Calculations on NbWMo4 (No. 12) with r2SCAN yield a permittivity at 633 nm (ε1) of -1.6 and a permittivity at 633 nm (ε2) of 28.
With r2SCAN, we obtain for Ag6ZnGa2 (No. 12) a permittivity at 633 nm (ε1) of -19 and a permittivity at 633 nm (ε2) of 13.
With r2SCAN, we obtain for PdPt2P (No. 63) a permittivity at 633 nm (ε1) of -1.1 and a permittivity at 633 nm (ε2) of 23.
Calculations on CoPt3 (No. 221) with r2SCAN yield a permittivity at 633 nm (ε1) of -10 and a permittivity at 633 nm (ε2) of 32.
With r²SCAN+rVV10, we obtain for Pb2SbAt (No. 166) a permittivity at 633 nm (ε1) of 12 and a permittivity at 633 nm (ε2) of 42.
Calculations on NbV4W5 (No. 123) with r2SCAN yield a permittivity at 633 nm (ε1) of -1.2 and a permittivity at 633 nm (ε2) of 25.
With r2SCAN, we obtain for Zr2WRu5B2 (No. 127) a permittivity at 633 nm (ε1) of 17 and a permittivity at 633 nm (ε2) of 37.
With r2SCAN, we obtain for Sc5ZrPd4 (No. 123) a permittivity at 633 nm (ε1) of -6.6 and a permittivity at 633 nm (ε2) of 10.
Calculations on SrAu3In3 (No. 59) with r2SCAN yield a permittivity at 633 nm (ε1) of -13 and a permittivity at 633 nm (ε2) of 14.
With r2SCAN, we obtain for Ti2Pd9Zn (No. 123) a permittivity at 633 nm (ε1) of -2.9 and a permittivity at 633 nm (ε2) of 45.
With r2SCAN, we obtain for Ba2Rh2Sn2N (No. 12) a permittivity at 633 nm (ε1) of -0.02 and a permittivity at 633 nm (ε2) of 12.
Calculations on ScZrSb (No. 139) with r2SCAN yield a permittivity at 633 nm (ε1) of 0.09 and a permittivity at 633 nm (ε2) of 15.